DFT results

According to HSE, F on N's site next to F on N's site in wurtzite GaN in P63mc (charge +1, spin 1/2, about C1 symmetry, nucleus: Ga with 3 N at 1.93 to 1.96 Å, 3.09 Å from the atom with the most spin) (remark: this charge is never the stable one; the isotropic part lacks core polarization) has a principal value of A(⁶⁹Ga) closest to zero of 505 MHz, a ⁶⁹Ga A-tensor eigenvalue of intermediate magnitude of 506 MHz and a largest-magnitude principal value of the ⁶⁹Ga hyperfine tensor of 593 MHz.